Calculated properties

formula & system & theory & remark & total electron impact ionisation cross-section at 70 eV [Å²] & total electron impact ionisation cross-section at 100 eV [Å²] & total electron impact ionisation cross-section at 200 eV [Å²] & total electron impact ionisation cross-section at 500 eV [Å²] & total electron impact ionisation cross-section at 1000 eV [Å²] \\
\hline
gaseous BMe(OH2) & name: aqua(methyl)boron & binary-encounter-Bethe (BEB) theory on Hartree-Fock orbitals with an ωB97M-V threshold & not checked against measurements & 7.35 & 7.20 & 5.77 & 3.42 & 2.08 \\